Simulation summary

[r2SCAN] CuTi3O in Cmcm: phonon contribution to the resistivity at T = 300 K along the best-conducting axis = 47.16 μΩ cm
[r2SCAN] Mo3Nb3Ge2 in R32, spin-orbit: if heavy: phonon contribution to the resistivity at T = 300 K along the best-conducting axis = 48.73 μΩ cm, ratio of the largest to the smallest principal resistivity = 1.05, phonon-limited resistivity at 77 K from the Ziman formula (r2SCAN, including any spin-orbit correction) = 5.86 μΩ cm, temperature coefficient of the phonon-limited resistivity at 300 K (r2SCAN, with any spin-orbit correction) = 0.378 % per K, r2SCAN Drude scattering time τ of electrons at 300 K, including any SOC correction = 9.8 fs, Drude plasma frequency from r2SCAN, SOC-corrected where applicable = 3.15 eV
[PBEsol] ordered Hf0.75Zr0.25N in Pm-3m: phonon contribution to the resistivity at T = 300 K along the best-conducting axis = 10.81 μΩ cm, ratio of the largest to the smallest principal resistivity = 1.00, ρ_ph(77 K) from Ziman's resistivity formula = 1.22 μΩ cm, temperature coefficient of resistivity (TCR) due to electron-phonon scattering at 300 K = 0.423 % per K, electron mean free time in the Drude model at 300 K = 5.4 fs, Drude plasma frequency ω_p from PBEsol = 9.14 eV
[PBEsol] SnScO2 in R-3m: phonon contribution to the resistivity at T = 300 K along the best-conducting axis = 7.83 μΩ cm, ratio of the largest to the smallest principal resistivity = 38.17, ρ_ph(77 K) from Ziman's resistivity formula = 2.22 μΩ cm, temperature coefficient of resistivity (TCR) due to electron-phonon scattering at 300 K = 0.359 % per K, electron mean free time in the Drude model at 300 K = 12.7 fs, Drude plasma frequency ω_p from PBEsol = 5.76 eV
[r2SCAN] VB in Pnma, spin-orbit: if heavy: phonon contribution to the resistivity at T = 300 K along the best-conducting axis = 9.64 μΩ cm, ratio of the largest to the smallest principal resistivity = 1.46, phonon-limited resistivity at 77 K from the Ziman formula (r2SCAN, including any spin-orbit correction) = 0.40 μΩ cm, temperature coefficient of the phonon-limited resistivity at 300 K (r2SCAN, with any spin-orbit correction) = 0.497 % per K, r2SCAN Drude scattering time τ of electrons at 300 K, including any SOC correction = 33.1 fs, Drude plasma frequency from r2SCAN, SOC-corrected where applicable = 3.59 eV
[PBEsol] In7Ba2Ge in P-4m2: phonon contribution to the resistivity at T = 300 K along the best-conducting axis = 24.51 μΩ cm, ratio of the largest to the smallest principal resistivity = 5.82, ρ_ph(77 K) from Ziman's resistivity formula = 7.65 μΩ cm, temperature coefficient of resistivity (TCR) due to electron-phonon scattering at 300 K = 0.340 % per K, electron mean free time in the Drude model at 300 K = 9.4 fs, Drude plasma frequency ω_p from PBEsol = 3.92 eV
[PBEsol] GaIrFe2 in F-43m: phonon contribution to the resistivity at T = 300 K along the best-conducting axis = 9.16 μΩ cm, average current spin polarisation with electron–phonon scattering alone = 68 %, unsigned mean current spin polarisation with phonon scattering alone = 68 %, highest spin polarisation of the phonon-limited conductivity along any direction = 68 %
[PBEsol] Al4ZrC4 in P-3m1: phonon contribution to the resistivity at T = 300 K along the best-conducting axis = 38.37 μΩ cm, ratio of the largest to the smallest principal resistivity = 38.88, ρ_ph(77 K) from Ziman's resistivity formula = 3.81 μΩ cm, temperature coefficient of resistivity (TCR) due to electron-phonon scattering at 300 K = 0.492 % per K, electron mean free time in the Drude model at 300 K = 21.0 fs, Drude plasma frequency ω_p from PBEsol = 2.03 eV
[PBEsol] Cu4KSe3 in P4/mmm: phonon contribution to the resistivity at T = 300 K along the best-conducting axis = 57.12 μΩ cm, ratio of the largest to the smallest principal resistivity = 4.46, ρ_ph(77 K) from Ziman's resistivity formula = 16.85 μΩ cm, temperature coefficient of resistivity (TCR) due to electron-phonon scattering at 300 K = 0.343 % per K, electron mean free time in the Drude model at 300 K = 11.5 fs, Drude plasma frequency ω_p from PBEsol = 2.35 eV
[r2SCAN] Sr2N in R-3m: phonon contribution to the resistivity at T = 300 K along the best-conducting axis = 5.79 μΩ cm
[PBEsol] Sc4GeS2 in Cmcm: phonon contribution to the resistivity at T = 300 K along the best-conducting axis = 74.61 μΩ cm, ratio of the largest to the smallest principal resistivity = 1.70, ρ_ph(77 K) from Ziman's resistivity formula = 16.94 μΩ cm, temperature coefficient of resistivity (TCR) due to electron-phonon scattering at 300 K = 0.366 % per K, electron mean free time in the Drude model at 300 K = 8.8 fs, Drude plasma frequency ω_p from PBEsol = 2.34 eV
[r2SCAN] GaIrY2 in P21/m: phonon contribution to the resistivity at T = 300 K along the best-conducting axis = 58.90 μΩ cm
[r2SCAN] Cd5Ag5Li2 in C2/m: phonon contribution to the resistivity at T = 300 K along the best-conducting axis = 5.88 μΩ cm
[r2SCAN] MnP-type PdSi: phonon contribution to the resistivity at T = 300 K along the best-conducting axis = 12.30 μΩ cm
[r2SCAN] La3NiGa in Pmc21, spin-orbit: if heavy: phonon contribution to the resistivity at T = 300 K along the best-conducting axis = 241.36 μΩ cm, ratio of the largest to the smallest principal resistivity = 1.57, phonon-limited resistivity at 77 K from the Ziman formula (r2SCAN, including any spin-orbit correction) = 65.64 μΩ cm, temperature coefficient of the phonon-limited resistivity at 300 K (r2SCAN, with any spin-orbit correction) = 0.339 % per K, r2SCAN Drude scattering time τ of electrons at 300 K, including any SOC correction = 3.1 fs, Drude plasma frequency from r2SCAN, SOC-corrected where applicable = 2.35 eV
[r2SCAN] NbSmB4 in P6/mmm: phonon contribution to the resistivity at T = 300 K along the best-conducting axis = 6.99 μΩ cm
[r2SCAN] InZr2C MAX phase: phonon contribution to the resistivity at T = 300 K along the best-conducting axis = 11.35 μΩ cm
[r2SCAN] Ir3Th7 in P63mc: phonon contribution to the resistivity at T = 300 K along the best-conducting axis = 252.46 μΩ cm
[r2SCAN] AlZr2N MAX phase: phonon contribution to the resistivity at T = 300 K along the best-conducting axis = 22.50 μΩ cm
[PBEsol] Ru3PrB2 in P6/mmm: phonon contribution to the resistivity at T = 300 K along the best-conducting axis = 21.99 μΩ cm, ratio of the largest to the smallest principal resistivity = 1.69, ρ_ph(77 K) from Ziman's resistivity formula = 4.95 μΩ cm, temperature coefficient of resistivity (TCR) due to electron-phonon scattering at 300 K = 0.374 % per K, electron mean free time in the Drude model at 300 K = 7.9 fs, Drude plasma frequency ω_p from PBEsol = 4.53 eV
[PBEsol] GaCuSr2 in R3m: phonon contribution to the resistivity at T = 300 K along the best-conducting axis = 45.43 μΩ cm, ratio of the largest to the smallest principal resistivity = 1.00, ρ_ph(77 K) from Ziman's resistivity formula = 9.28 μΩ cm, temperature coefficient of resistivity (TCR) due to electron-phonon scattering at 300 K = 0.346 % per K, electron mean free time in the Drude model at 300 K = 11.6 fs, Drude plasma frequency ω_p from PBEsol = 3.04 eV
[r2SCAN] Ca2As in R-3m, spin-orbit: if heavy: phonon contribution to the resistivity at T = 300 K along the best-conducting axis = 108.87 μΩ cm, ratio of the largest to the smallest principal resistivity = 2.15, phonon-limited resistivity at 77 K from the Ziman formula (r2SCAN, including any spin-orbit correction) = 29.71 μΩ cm, temperature coefficient of the phonon-limited resistivity at 300 K (r2SCAN, with any spin-orbit correction) = 0.341 % per K, r2SCAN Drude scattering time τ of electrons at 300 K, including any SOC correction = 6.9 fs, Drude plasma frequency from r2SCAN, SOC-corrected where applicable = 2.32 eV
[r2SCAN] Mg2InN in P63/mmc: phonon contribution to the resistivity at T = 300 K along the best-conducting axis = 29.75 μΩ cm